amorphous HfF₄, reaction Hf* + 4 F* + 2 pyridine(g) → Hf vacancy + HfF4(py)2(g) (py = pyridine) at a top Hf atom (originally bonded to 6 F), 1.39 nm² slab cell
functional: RPBE//r2SCAN+rVV10
remark: not checked against measurements; one site of one small amorphous model
overall reaction energy per atom removed: -0.46 eV

(100) HfF₄, reaction Hf* + 4 F* + 4 H2(g) → Hf vacancy + HfH4(g) + 4 HF(g) at a top Hf atom (originally bonded to 6 F), 1.52 nm² slab cell
functional: RPBE//r2SCAN+rVV10
remark: r2SCAN+rVV10 missed its lab check on which materials etch
overall reaction energy per atom removed: 9.74 eV

β-ZrF4(-111), reaction Zr* + 4 F* + 2 Zn(C2H5)2(g) → Zr vacancy + ZrF2(C2H5)2(g) + 2 ZnF(C2H5)(g) at a top Zr atom (originally bonded to 6 F), 1.80 nm² cell
functional: RPBE//r2SCAN+rVV10
remark: r2SCAN+rVV10 missed its lab check on which materials etch
overall reaction energy per atom removed: 3.05 eV

bulk Ru (P63/mmc), etch reaction Ru(s) + 2 HCl(g) + 2 PMe3(g) → RuCl2(PMe3)2(g) + H2(g)
functional: r2SCAN+rVV10
overall reaction energy per atom removed: -1.53 eV

fluorinated monoclinic HfO2(-111), with 18.3 F per nm², reaction Hf* + 4 F* + SiCl4(g) → Hf vacancy + HfF3Cl(g) + SiFCl3(g) at a top Hf atom (originally bonded to already come out onto the surface, 6.3 Å from its site, and has 6 F), in a rebuilt form of the surface, 1.31 nm² cell
functional: rev-vdW-DF2//r2SCAN+rVV10
remark: r2SCAN+rVV10 missed its lab check on which materials etch; the surface has many rebuilt forms, and lower ones may exist; the surface is metastable, as it has a lower form
overall reaction energy per atom removed: 1.97 eV

fluorinated β-Ga₂O₃(010) with 11.6 F/nm², reaction Ga* + 3 F* + 2 CH3CN(g) → Ga vacancy + GaF3(CH3CN)2(g) at a top Ga atom (originally bonded to 3 F and 2 O), 1.37 nm² slab cell
functional: RPBE//r2SCAN+rVV10
remark: not checked against measurements; the surface is metastable, as it has a lower form
overall reaction energy per atom removed: 1.20 eV

NiCl2(10-14), reaction Ni* + 2 Cl* + NH3(g) → Ni vacancy + NiCl(NH2)(g) + HCl(g) at a top Ni atom (originally bonded to 5 Cl), 1.44 nm² cell
functional: RPBE//r2SCAN+rVV10
remark: r2SCAN+rVV10 missed its lab check on which materials etch
overall reaction energy per atom removed: 2.30 eV

a-Al₂O₃ surface, F surface density 7.2 nm⁻², reaction Al* + 3 F* + CH4(g) → Al vacancy + AlF2(CH3)(g) + HF(g) at a top Al atom (originally bonded to 2 O and 2 F), 1.11 nm² slab cell
functional: ωB97M-V//r2SCAN+rVV10
remark: r2SCAN+rVV10 missed its lab check on which materials etch; one patch of a glass that a learned potential made; the surface is metastable, as it has a lower form
overall reaction energy per atom removed: 4.85 eV